Computed values

Within r²SCAN, Ag1 Al1 Pt1 Ru1 (P4̄3m) (remark: doubtful) is found to have a largest spin moment on one atom of 1.122 μB.
KFeBO3 (P212121) was studied in r²SCAN, where its largest spin moment on one atom equals 3.610 μB.
Pb2NiWO6 (Fm-3m) (+2% uniaxial strain along [001], other dimensions held) was studied in HSE06, where its largest spin moment on one atom equals 1.751 μB.
Sr2YNi3O7 (Pmm2) was studied in PBE+U, where its largest spin moment on one atom equals 1.660 μB.
Within HSE06, NiP2GeSe6 (C2) is found to have a largest spin moment on one atom of 1.453 μB.
CaAg2V2O7 (I4/mmm) was studied in r²SCAN, where its largest spin moment on one atom equals 0.000 μB.
ReWS3Se (P3m1) was studied in HSE06, where its largest spin moment on one atom equals 0.545 μB.
Eu1 Ge2 Ni2 (I4/mmm) was studied in PBE, where its largest spin moment on one atom equals 6.451 μB.